{"compound": "MgZn7Se8", "space_group": "F-43m", "system": "Si_Mg, ordered alloy", "method": "DFT (r2SCAN)", "remark": "this charge state isn't settled", "Bader charge of the Si atom in charge state +2 [e]": 2.12, "Bader charge of the Si atom in charge state 0 [e]": 0.90}
{"compound": "clean diamond(001)-2×1", "system": "neutral Si atom on C's site, 1.01 nm² cell", "method": "r2SCAN+rVV10", "Bader charge of Si in the second atomic layer [e]": 2.98, "Bader charge of the Si atom (in the fourth atomic layer (between the dimer rows)) [e]": 3.03, "sixth-layer Si Bader charge [e]": 3.07, "Bader charge of the Si atom (in the ninth atomic layer) [e]": 3.07}